Calculated properties

Within DFT (r2SCAN), Mo2C (space group Pbcn) (ζ-Fe2N-type structure, axes a < c < b, in tension along [100], other stresses relaxed) is found to have a stiffness of the softest long-wavelength acoustic mode at a tensile strain of 12.5% of 32.3 GPa.
gaseous AsH(NEtMe)2 (name: bis(ethylmethylamino)arsine) was studied in G0W0@ωB97X-D3(BJ)//ωB97X-D3(BJ), where its EB of occupied level 7 (numbered from the HOMO, degenerate levels grouped) equals 13.8 eV, its EB of occupied level 8 (numbered from the HOMO, degenerate levels grouped) equals 14.2 eV, its EB of occupied level 9 (numbered from the HOMO, degenerate levels grouped) equals 14.8 eV, its EB of occupied level 10 (numbered from the HOMO, degenerate levels grouped) equals 15.3 eV, its EB of occupied level 11 (numbered from the HOMO, degenerate levels grouped) equals 15.8 eV and its EB of occupied level 12 (numbered from the HOMO, degenerate levels grouped) equals 16.2 eV.